| Compound | System | Theory | Remark | Result |
|---|---|---|---|---|
| CHF$_3$ on hydroxylated α-cristobalite SiO$_2$(101) with 4.9 Q3 silanols per nm² | 0.61 intact molecules per nm² | r²SCAN+rVV10 | - | distortion energy of the surface on adsorption 0.08 eV; adsorbate distortion energy 0.01 eV; interaction energy of the strained adsorbate and surface in the distortion/interaction analysis -0.42 eV; dispersion component of the adsorption energy from the nonlocal correlation functional -0.13 eV; change in vibrational zero-point energy (ZPE) due to adsorption 0.02 eV; ω$_{max}$ of the adsorbate (harmonic) 3151 cm^-1 |
| O(2×1)/Mo(110) with threefold-hollow adsorption at θ_O = 0.5 | Al atom (in C2H6Al; bonded to 2 C, and to 2 O of the surface) of reacted AlMe3 (split into C2H6Al (on O) and CH3 (on Mo)), 0.89 nm⁻² coverage | r²SCAN+rVV10 | other products may be lower | Al-C bond length (min) 1.95 angstrom; largest bond length d(Al–C) 1.96 angstrom; d(Al–O_surf) 1.88 angstrom; vertical distance above the highest heavy atom of the adsorbate-free surface 1.5 angstrom |
| amorphous In-Ga-Zn oxide (In:Ga:Zn = 10:1:1) | In atom (bonded to 4 O; to 5 O without the defect; 3.84 Å from the defect) at an O vacancy (charge +2; the missing O was bonded to 3 In; nearest metals In at 1.9 Å, In at 2.2 Å, In at 2.6 Å, In at 3.5 Å and In at 3.7 Å) | HSE06 on r²SCAN geometries | such values missed their lab check, which had only other elements; a learned potential made the glass; the structure isn't a minimum in HSE06; includes a lasting rearrangement of the glass | C_Q(¹¹⁵In) -315 MHz |
| Nb$_2$I$_{10}$ crystal | P$\bar{1}$ molecular crystal with 1 formula unit in the primitive unit cell | rev-vdW-DF2 | - | D$_{calc}$ 5.324 g cm⁻³ |
| transfer of one oxygen atom from HCO* to the surface, leaving CH*, on Co/Si-terminated CoSi(100) with Si preadsorbed at an areal density of 13.7 nm⁻² | 1.17 nm² of surface per periodic cell | RPBE//rev-vdW-DF2 | not checked against measurements; the surface itself rearranges | surface reaction energy ΔE, each adsorbate in its own cell -1.08 eV |
| intermediate in the aqueous cleavage of the Nb-N bond of NbO(OH)2-NHNbO(OH)2 (a cluster model of the oxidised surface of a nitride of Nb) by HF with H3O⁺ | 3 further explicit waters, etchant at 1 mol/L, its parts already together, a path on which the metal first binds the new group; at this point: with the bond whole and a new group other than water on the metal | ωB97M-V/SMD//B3LYP-D4 | - | WBI of the Nb–N bond to the leaving group 0.50; charge of the central Nb in Knizia's intrinsic atomic orbital scheme 1.85 e; IAO charge on the leaving N -0.94 e; Wiberg bond index of the newly formed Nb–F bond 0.67 |
| a-InGaZnO (In:Ga:Zn = 1:1:4) | Zn atom (bonded to 4 O at 1.95 to 2.08 Å), pristine, quenched model 4 | r²SCAN with semicore states | such values missed their lab check; a learned potential made the glass | electric quadrupole interaction constant C_Q(⁶⁷Zn) 17.8 MHz |
| gaseous Ir(acac)(C2H4) | name: (acetylacetonato)(ethylene)iridium | ωB97M-V//ωB97X-D3(BJ) | - | energy change of the cation on relaxation from the neutral geometry -0.10 eV; ΔE$_{relax}$ (anion, neutral geometry → anion geometry) -0.58 eV |
| antipolar orthorhombic (Pbca) HfO2 with Mg on 3.12% of the cation sites and compensating vacancies on 1.56% of the O sites | clamped to the polar phase's (111) plane at +3% biaxial strain, in its own lowest orientation, one quasi-random Hf31MgO63 cell | DFT (LDA) | not checked against measurements | energy relative to the polar orthorhombic Pca2_1 film 2.5 meV per formula unit |
| SF$_6$ adsorbed on a bare TiSi$_2$ (C54) (001) slab | coverage 0.64 per nm², reacted: split into SF3 (on Si) and 3 × F (on Ti), 3 S-F bonds opened | optB88-vdW | not checked against measurements; the thin slab distorts; the surface is metastable, as it has a lower form | ΔE$_{ads}$, reactive, from the gas phase (exothermic < 0) -7.42 eV |
| hydroxylated α-Al$_2$O$_3$(0001) slab bearing 15.3 bridge-bonded OH per nm² | etch step *Al + *OH + HF(g) + NH3(g) → *Al-F + H2O(g) + NH3(g) (HF turning OH into H2O, with NH3 as the proton's relay), simulation cell with a 1.37 nm² cross-section parallel to the surface | RPBE//r²SCAN+rVV10 | not checked against measurements; a lower path may exist; a surface atom is also pulled from its site | activation barrier relative to the adsorbed state 1.88 eV; transition-state energy relative to the separated reactants 1.24 eV; reverse reaction barrier with an intermediate as the initial state 0.64 eV |
| (0001)-oriented β-Si$_3$N$_4$ covered by NH$_2$ and NH species at respective areal densities of 6.0 and 6.0 per nm² | etch step (*N)2(*NH)SiH + H2O(g) → (*N)2(*NH)Si(OH) + H2(g) (H2O replacing H), computational cell spanning 1.50 nm² in the surface plane | HSE06-D3(BJ)//r²SCAN+rVV10 with a CCSD(T) cluster correction | not checked against measurements | E$_{ads}$ = E(surface + reactant) − E(surface) − E(reactant) -0.56 eV; energy of reaction for infinitely separated reactants and products -1.30 eV; final-state energy relative to the separated reactants (products still adsorbed) -1.38 eV; desorption energy E$_{des}$ of the volatile product 0.08 eV |